With r2SCAN+U, we obtain for LaZnFeSnO6 (Pc, #7) a ⟨q_Bader⟩(La) of 2.16 e, a ⟨q_Bader⟩(Zn) of 1.31 e, a ⟨q_Bader⟩(Fe) of 1.93 e, a ⟨q_Bader⟩(Sn) of 2.53 e and a ⟨q_Bader⟩(O) of -1.32 e.
Calculations on NaTl2PuF6 (C2/m, #12) with HSE yield a calculated direct band gap of 2.38 eV.
With r²SCAN, we obtain for TiNbZn2 (P4/mmm, #123) a reflectivity (450 nm) of 51 %, a reflectivity (550 nm) of 51 %, a reflectivity (633 nm) of 49 % and a reflectivity (650 nm) of 49 %.
Calculations on Rb2BeCl4 (P21/m, #11) with r2SCAN+rVV10 yield a ΔE_hull of 13 meV atom⁻¹, a cohesive energy Ec of 3.67 eV atom⁻¹ and a volumetric mass density of 2.80 g/cm3.
With HSE, we obtain for Sr2GaGeAs (P21/m, #11) a calculated band gap Eg of 0.29 eV.
With r²SCAN, we obtain for Rb2Pa3UO12 (R-3m, #166) an atomic volume of 20.2 Å^3/atom.
With r2SCAN+rVV10, we obtain for Cs2PdI2Br4 (I4/mmm, #139) an electron occupation of the 5p subshell per cesium atom of 6.0, a band center ε_5p − E_VBM of occupied Cs states of -7.28 eV, an electron occupation of the 4d subshell per palladium atom of 8.8, a band center ε_4d − E_VBM of occupied Pd states of -2.58 eV, an electron occupation of the 5p subshell per iodine atom of 5.1 and a band center ε_5p − E_VBM of occupied I states of -1.69 eV.
With r2SCAN+U, we obtain for Sr2MnScO6 (Fm-3m, #225) an imaginary part of the interband dielectric function at 0.5 eV of 6.1, an imaginary part of the interband dielectric function at 0.75 eV of 1.5, an imaginary part of the interband dielectric function at 1 eV of 0.39, an imaginary part of the interband dielectric function at 1.25 eV of 0.09, an imaginary part of the interband dielectric function at 1.5 eV of 0.04 and an imaginary part of the interband dielectric function at 2 eV of 0.07.